Calculated properties

Q: What does DFT (LDA) give for InAl2BP4 [#156]?
A: The E_form is -0.22 eV atom⁻¹.